reaction SiH4* → SiH3* + H* on Si-terminated C54-TiSi2(111) precovered with 3.9 (Cp) per nm², 1.82 nm² cell; harmonic transition-state theory on optB88-vdW//rev-vdW-DF2 (remark: the same calculation in rev-vdW-DF2 missed its lab check on clean surfaces' barriers; the layer has a lower arrangement that the search missed; the saddle has no imaginary mode on a rigid slab; the barrier may be too low, as DFT didn't follow the whole path); log10 of the forward rate constant in s⁻¹ (200 °C) 0.4; log10 of the forward rate constant in s⁻¹ (300 °C) 2.0; log10 of the forward rate constant in s⁻¹ (400 °C) 3.2; log10 of the reaction probability per collision from the gas (300 °C, if the layer doesn't block it) -8.9
reaction Ir(EtCp)(CO)2* → Ir(cyclo[C(CHCH3)CHCHCHCH])(CO)2* + H* on Ir(111) precovered with 5.6 NH per nm², 1.61 nm² cell; harmonic transition-state theory on RPBE//rev-vdW-DF2 (remark: the layer rearranges into a higher form than its reference, and a lower one may exist; an adsorbate's ring lies on the surface, and has nearly left its metal; the layer has a lower arrangement that the search missed; the search may have missed a lower arrangement of the layer; may be too fast, as any rise to the separated fragments isn't counted); log10 of the forward rate constant in s⁻¹ (200 °C) 5.0; log10 of the forward rate constant in s⁻¹ (300 °C) 6.4; log10 of the forward rate constant in s⁻¹ (400 °C) 7.4
reaction Ru(chd)(CO)3* → Ru(cyclo[CH2CHCHCHCHCH])(CO)3* + H* on Ru(10-15) precovered with 5.9 O per nm², 1.69 nm² cell, chd: 1,3-cyclohexadiene; harmonic transition-state theory on optB88-vdW//rev-vdW-DF2 (remark: the same calculation in rev-vdW-DF2 missed its lab check on clean surfaces' barriers; a ligand is bound by another atom than usual; the layer rearranges into a higher form than its reference, and a lower one may exist; an adsorbed state may be short-lived; the search may have missed a lower arrangement of the layer; may be too fast, as any rise to the separated fragments isn't counted); log10 of the forward rate constant in s⁻¹ (200 °C) 0.8; log10 of the forward rate constant in s⁻¹ (300 °C) 3.0; log10 of the forward rate constant in s⁻¹ (400 °C) 4.5
Ti(CH3)Cl3* + AlCl2* -> Ti(CH3)Cl2* + AlCl3* on Al-terminated Al3Ti (110); harmonic transition-state theory on rev-vdW-DF2 (remark: this method missed its lab check on barriers); log10 of the forward rate constant in s⁻¹ (200 °C, per site at unit coverages) 8.7; log10 of the forward rate constant in s⁻¹ (300 °C, per site at unit coverages) 9.4; log10 of the forward rate constant in s⁻¹ (400 °C, per site at unit coverages) 9.8; log10 of the backward rate constant in s⁻¹ (300 °C, per site at unit coverages) 10.8
reaction HfNF2* + H* → HfNF* + HF* on the Hf/N-terminated HfN(100) surface; harmonic transition-state theory on optB88-vdW//rev-vdW-DF2 (remark: the same calculation in rev-vdW-DF2 missed its lab check on barriers; freeing the products takes more than this barrier; the path's real top is probably higher; a lower minimum lies just before the saddle; only an estimate, as no saddle converged; a reactant or product has no intact minimum); log10 of the forward rate constant in s⁻¹ (200 °C, per site at unit coverages) -16.0; log10 of the forward rate constant in s⁻¹ (300 °C, per site at unit coverages) -10.8; log10 of the forward rate constant in s⁻¹ (400 °C, per site at unit coverages) -7.1
dissociation of adsorbed SiBrCH3 into adsorbed SiCH3 and Br on Mo(110); harmonic transition-state theory on RPBE//rev-vdW-DF2 (remark: the saddle is mainly another motion than the bond's breaking); log10 of the forward rate constant in s⁻¹ (200 °C) 12.1; log10 of the forward rate constant in s⁻¹ (300 °C) 12.1; log10 of the forward rate constant in s⁻¹ (400 °C) 12.2
CH2NH2* → CH2* + NH2* on D0₂₃ ZrAl3(110) (Al-terminated); harmonic transition-state theory on rev-vdW-DF2 (remark: this method missed its lab check on barriers); log10 of the forward rate constant in s⁻¹ (200 °C) -1.4; log10 of the forward rate constant in s⁻¹ (300 °C) 1.4; log10 of the forward rate constant in s⁻¹ (400 °C) 3.4; log10 of the backward rate constant in s⁻¹ (300 °C, per site at unit coverages) -10.2
the reaction Rh(acac)(cod)* → Rh(cyclo[CH2CH2CHCHCH2CHCHCH])(acac)* + H* on Rh(211) precovered with 5.6 CH3 per nm², 1.78 nm² cell, acac: acetylacetonate, cod: 1,5-cyclooctadiene; harmonic transition-state theory on RPBE//rev-vdW-DF2 (remark: may be too fast, as any rise to the separated fragments isn't counted; the reactant is unbound in this method, so this means little); log10 of the forward rate constant in s⁻¹ (200 °C) -3.2; log10 of the forward rate constant in s⁻¹ (300 °C) -0.5; log10 of the forward rate constant in s⁻¹ (400 °C) 1.4
Ni(CH2CHCH2)2* → Ni(CH2CHCH2)(CH2CCH2)* + H* on the Ni-terminated (100) surface of δ-Ni2Si (b < a < c setting) with 6.7 CH3/nm² preadsorbed, 1.05 nm² cell; harmonic transition-state theory on optB88-vdW//rev-vdW-DF2 (remark: the same calculation in rev-vdW-DF2 missed its lab check on clean surfaces' barriers; the layer rearranges into a higher form than its reference, and a lower one may exist; may be too fast, as any rise to the separated fragments isn't counted); log10 of the forward rate constant in s⁻¹ (200 °C) 1.0; log10 of the forward rate constant in s⁻¹ (300 °C) 2.9; log10 of the forward rate constant in s⁻¹ (400 °C) 4.3; log10 of the reaction probability per collision from the gas (300 °C, if the layer doesn't block it) -8.2
elementary step RhCl(CO)2* → RhCl(CO)* + CO* on RhAl(110) (Al/Rh termination) precovered with 5.9 CH3 per nm², 1.01 nm² cell; harmonic transition-state theory on rev-vdW-DF2 (remark: this method missed its lab check on clean surfaces' barriers; it may split as it lands; may be too fast, as any rise to the separated fragments isn't counted); log10 of the forward rate constant in s⁻¹ (200 °C) 9.3; log10 of the forward rate constant in s⁻¹ (300 °C) 9.9; log10 of the forward rate constant in s⁻¹ (400 °C) 10.3
reaction Ni(CH2CHCH)* → Ni* + CH2CHCH* on Al-terminated Ni2Al3(10-11); harmonic transition-state theory on RPBE//rev-vdW-DF2; log10 of the forward rate constant in s⁻¹ (200 °C) 7.2; log10 of the forward rate constant in s⁻¹ (300 °C) 8.2; log10 of the forward rate constant in s⁻¹ (400 °C) 8.9; log10 of the backward rate constant in s⁻¹ (300 °C, per site at unit coverages) 9.6
SiH2I2* → SiH2I* + I* on Co/Si-terminated CoSi(100) with 1.9 Cp/nm² preadsorbed, 1.56 nm² cell; harmonic transition-state theory on optB88-vdW//rev-vdW-DF2 (remark: the same calculation in rev-vdW-DF2 missed its lab check on clean surfaces' barriers; it may split as it lands; the barrier may be too high, as the path starts above the reactants' lowest state); log10 of the forward rate constant in s⁻¹ (200 °C) 5.8; log10 of the forward rate constant in s⁻¹ (300 °C) 7.0; log10 of the forward rate constant in s⁻¹ (400 °C) 7.8
the reaction Ni(cyclo[CCHCHCHCH])(Cp)* → Ni(Cp)* + cyclo[CCHCHCHCH]* on Al/Ni-terminated NiAl(110); harmonic transition-state theory on RPBE//rev-vdW-DF2 (remark: an adsorbate's ring lies on the surface, and has nearly left its metal; the saddle has no imaginary mode on a rigid slab); log10 of the forward rate constant in s⁻¹ (200 °C) 9.1; log10 of the forward rate constant in s⁻¹ (300 °C) 9.7; log10 of the forward rate constant in s⁻¹ (400 °C) 10.1
the reaction PCH3* → CH3* + P* on Al/Cu-terminated η2-CuAl(001) (axes b < c < a); harmonic transition-state theory on RPBE//rev-vdW-DF2; log10 of the forward rate constant in s⁻¹ (200 °C) 0.3; log10 of the forward rate constant in s⁻¹ (300 °C) 2.5; log10 of the forward rate constant in s⁻¹ (400 °C) 4.1; log10 of the backward rate constant in s⁻¹ (300 °C, per site at unit coverages) -2.8
scission of Si3H8* into SiH3SiH2* and SiH3* on Si-terminated MoSi2 (112) in its tetragonal form, precovered with 5.6 I atoms per nm², 1.24 nm² cell; harmonic transition-state theory on rev-vdW-DF2 (remark: this method missed its lab check on clean surfaces' barriers; the surface itself rearranges; the barrier may be far too high, as the path may not begin at the reactant's lowest pose; the layer rearranges into a higher form than its reference, and a lower one may exist; the search may have missed a lower arrangement of the layer; only an estimate, as no saddle converged); log10 of the forward rate constant in s⁻¹ (200 °C) -15.8; log10 of the forward rate constant in s⁻¹ (300 °C) -11.2; log10 of the forward rate constant in s⁻¹ (400 °C) -8.0
the reaction Si3H8* + Cl* → SiH3SiH2SiH2* + HCl* on Si-terminated NiSi2(111) precovered with 8.7 Cl per nm², 1.15 nm² cell; harmonic transition-state theory on rev-vdW-DF2 (remark: this method missed its lab check on clean surfaces' barriers; the surface itself rearranges; the layer rearranges into a higher form than its reference, and a lower one may exist; the barrier may be too high, as the path starts above the reactants' lowest state; only an estimate, as no saddle converged); log10 of the forward rate constant in s⁻¹ (200 °C, per site at unit coverages) -13.4; log10 of the forward rate constant in s⁻¹ (300 °C, per site at unit coverages) -9.0; log10 of the forward rate constant in s⁻¹ (400 °C, per site at unit coverages) -5.9; log10 of the backward rate constant in s⁻¹ (300 °C, per site at unit coverages) -4.2
CH3CH2CH2CH* → CH3CH2CH2C* + H* on Co/Si-terminated CoSi2(110); harmonic transition-state theory on optB88-vdW//rev-vdW-DF2 (remark: the same calculation in rev-vdW-DF2 missed its lab check on barriers); log10 of the forward rate constant in s⁻¹ (200 °C) -0.2; log10 of the forward rate constant in s⁻¹ (300 °C) 2.2; log10 of the forward rate constant in s⁻¹ (400 °C) 3.9; log10 of the backward rate constant in s⁻¹ (300 °C, per site at unit coverages) 5.4
MoO2I2(a) → MoO2I(a) + I(a) on the Si-terminated (110) face of Mo5Si3; harmonic transition-state theory on RPBE//rev-vdW-DF2 (remark: close to its periodic image, so may depend on the cell's size; it probably has a faster way to split; no saddle, as the path falls straight to the products); log10 of the forward rate constant in s⁻¹ (200 °C) 8.9; log10 of the forward rate constant in s⁻¹ (300 °C) 9.4; log10 of the forward rate constant in s⁻¹ (400 °C) 9.8; log10 of the backward rate constant in s⁻¹ (300 °C, per site at unit coverages) 4.1; log10 of the reaction probability per collision from the gas (300 °C) 0.0
reaction AlH3(N(CH3)3)* → AlH3* + N(CH3)3* on Al-terminated θ-CuAl2(001) precovered with 2.2 hfac per nm², 1.83 nm² cell, hfac: hexafluoroacetylacetonate; harmonic transition-state theory on RPBE//rev-vdW-DF2 (remark: the surface itself rearranges; the layer rearranges into a lower form than its reference; the layer has a lower arrangement that the search missed; counts from the reactant's rearranged layer; the search may have missed a lower arrangement of the layer; no saddle, and the path may rise further; may be too fast, as any rise to the separated fragments isn't counted); log10 of the forward rate constant in s⁻¹ (200 °C) 12.6; log10 of the forward rate constant in s⁻¹ (300 °C) 13.0; log10 of the forward rate constant in s⁻¹ (400 °C) 13.1
the reaction ScCp2Cl* + SiH3* → ScCp2* + SiH3Cl* on Sc/Si-terminated ScSi(010) (axes c < a < b); harmonic transition-state theory on optB88-vdW//rev-vdW-DF2 (remark: the same calculation in rev-vdW-DF2 missed its lab check on barriers); log10 of the forward rate constant in s⁻¹ (200 °C, per site at unit coverages) -5.4; log10 of the forward rate constant in s⁻¹ (300 °C, per site at unit coverages) -2.5; log10 of the forward rate constant in s⁻¹ (400 °C, per site at unit coverages) -0.4; log10 of the backward rate constant in s⁻¹ (300 °C, per site at unit coverages) 11.6
the reaction Ru(dmbd)(CO)3* → Ru(CO)3* + dmbd* on Al-terminated RuAl(100) precovered with 6.2 CH3 per nm², 1.61 nm² cell, dmbd: 2,3-dimethylbutadiene; harmonic transition-state theory on RPBE//rev-vdW-DF2 (remark: a lower path may have been missed; DFT didn't follow the whole path; may be too fast, as any rise to the separated fragments isn't counted; the reactant is unbound in this method, so this means little); log10 of the forward rate constant in s⁻¹ (200 °C) -12.9; log10 of the forward rate constant in s⁻¹ (300 °C) -8.4; log10 of the forward rate constant in s⁻¹ (400 °C) -5.3
reaction SiH2I2* → SiH2I* + I* on Si-terminated IrSi(011) (axes b < a < c) precovered with 4.4 PF3 per nm², 1.57 nm² cell; harmonic transition-state theory on r²SCAN+rVV10//rev-vdW-DF2 (remark: the same calculation in rev-vdW-DF2 missed its lab check on clean surfaces' barriers); log10 of the forward rate constant in s⁻¹ (200 °C) -0.7; log10 of the forward rate constant in s⁻¹ (300 °C) 1.4; log10 of the forward rate constant in s⁻¹ (400 °C) 2.9; log10 of the reaction probability per collision from the gas (300 °C, if the layer doesn't block it) -12.2
the reaction Ti(CH3)Cl3* → Ti(CH2)Cl3* + H* on Al-terminated γ-TiAl(110) precovered with 6.6 C2H5 per nm², 1.37 nm² cell; harmonic transition-state theory on rev-vdW-DF2 (remark: this method missed its lab check on clean surfaces' barriers; the surface itself rearranges; an adsorbed state may be short-lived; the layer rearranges into a higher form than its reference, and a lower one may exist; may include a further rebuilding of the surface; may be too fast, as any rise to the separated fragments isn't counted); log10 of the forward rate constant in s⁻¹ (200 °C) -15.9; log10 of the forward rate constant in s⁻¹ (300 °C) -11.1; log10 of the forward rate constant in s⁻¹ (400 °C) -7.7
reaction Ru(CO)4* → Ru(CO)3* + CO* on Ru/Si-terminated CsCl-type RuSi(110) precovered with 3.1 N(CH3)2 per nm², 0.97 nm² cell; harmonic transition-state theory on RPBE//rev-vdW-DF2 (remark: the surface itself rearranges; may be too fast, as any rise to the separated fragments isn't counted); log10 of the forward rate constant in s⁻¹ (200 °C) 3.0; log10 of the forward rate constant in s⁻¹ (300 °C) 4.6; log10 of the forward rate constant in s⁻¹ (400 °C) 5.7; log10 of the reaction probability per collision from the gas (300 °C, if the layer doesn't block it) -4.7